DFT results

| Compound | Space group | System | experiment | Method | Remark | Result |
|---|---|---|---|---|---|---|
| orthorhombic Ga3Al3N5P | Pmm2 | -1.5% [010] uniaxial strain, lateral dimensions fixed | - | r2SCAN-L | - | reflectivity at 589 nm 18.55 %; refractive index n (λ = 589 nm) 2.510; optical extinction coefficient at a wavelength of 589 nm 0.078; refractive index n (λ = 193 nm) 2.598; optical extinction coefficient at a wavelength of 193 nm 1.891 |
| trigonal ScGaN2 | P-3m1 | same cell size and shape as InGaN2 | - | PBEsol | - | effective mass of electrons 0.28 m0 |
| CuSO4 | I-4 | on the lattice of AgSO4 | unstrained CuSO4 (Pnma): ordered moment 0.83 μB (for Cu, 4.2 K) | revTPSS | doubtful: the run may have ended in a false, metastable or unconverged electronic or spin state | maximum local spin moment 0.000 μ_B |
| monoclinic Hf2CN | C2/m | pressurized to 4.5 GPa | - | PET-OMat-S (machine-learned potential) | - | mean atomic volume 12 Å³/atom |
| quartz-type germanium dioxide | - | -3% strain applied along the [0001] axis | unstrained GeO2 (quartz, P3121): refractive index 1.735 | HSE06+BSE | - | E_B of the lowest-lying direct exciton 0.806 eV; BSE refractive index at 589 nm 1.802 |
| hexagonal SrInAs | P-6m2 | - | - | PBEsol | - | density of states N(E) averaged over approximately E_F ± 0.2 eV 0.406 states/eV per atom; average band velocity magnitude at E_F 5.899 10⁵ m/s |
| tetragonal UNiGa5 | P4/mmm | - | - | PBEsol | not the ground state | wavenumber of the lowest-lying optical phonon at the Brillouin zone centre (negative if imaginary) 99.63 cm^-1 |
| triclinic C8H26Al2N4 | P-1 | pressurized to 1.5 GPa | - | DSH | - | calculated minimum direct band gap 7.158 eV |